Formula	Space group	Functional	Volume [Å³/atom]
hexagonal LuRe2	P63/mmc, No. 194	DFT (r2SCAN)	17.9
monoclinic KCaGeCl5	C2/c, No. 15	r2SCAN+rVV10	29.3
trigonal Ta3Se4S2	P3m1, No. 156	r2SCAN+rVV10	22.0
monoclinic CsBaZnBr5	C2/c, No. 15	r2SCAN+rVV10	40.5
Sr2Zn3Al4Si	P-4m2	DFT (r2SCAN)	20.4
trigonal AcPuZrO6	P-31c, No. 163	DFT (r2SCAN)	16.1
C26H24CuF2N4O8	P-1	r2SCAN+rVV10	9.6
monoclinic CuAu3Ge	P21/m, No. 11	DFT (r2SCAN)	16.5
cubic MgNiRuAl	F-43m, No. 216	DFT (r2SCAN)	13.2
tetragonal CaPtAuGe2	P4/nmm, No. 129	DFT (r2SCAN)	19.6
monoclinic La8RuAu2	C2/m, No. 12	DFT (r2SCAN)	31.2
tetragonal YbCrMnP2	I-4m2, No. 119	DFT (r2SCAN)	16.6
monoclinic Ca4Pd3Ag2	C2/m, No. 12	DFT (r2SCAN)	22.8
AuZnIn2	Amm2	DFT (r2SCAN)	20.8
monoclinic K2Cr2PuS6	C2/m, No. 12	DFT (r2SCAN)	23.8
Y3Pt4Ga7	C2/m	DFT (r2SCAN)	18.2